Computed values

According to HSE06, Au replacing Hf in baddeleyite-type HfO2 (charge +2, spin 1/2, about C1 symmetry, nucleus: O with 1 Au at 2.01 Å and 2 Hf at 2.16 to 2.22 Å, 2.64 Å from the atom with the most spin) has an isotropic ¹⁷O hyperfine coupling a of -5.78 MHz, an axial ¹⁷O hyperfine coupling b (A∥ = a + 2b) of -5.82 MHz, a quadrupole coupling eQVzz/h of ¹⁷O of -11.1 MHz, a field-gradient asymmetry η of 0.39, a net spin on the atom (in its Voronoi cell) of 0.032 electrons and a net s spin on the atom (in its PAW sphere) of 0.001 electrons.
According to r2SCAN on HSE06 geometries, Ge replacing Si complexed with the H interstitial in α-quartz SiO2 (charge 0, spin 1/2, about C1 symmetry, nucleus: O with 2 Si at 1.61 to 1.62 Å, 2.79 Å from the atom with the most spin) (remark: this charge is never the stable one; in a test radical the isotropic part was over 25% off the all-electron value) has an isotropic ¹⁷O hyperfine coupling a of -69.0 MHz and an axial ¹⁷O hyperfine coupling b (A∥ = a + 2b) of -9.86 MHz.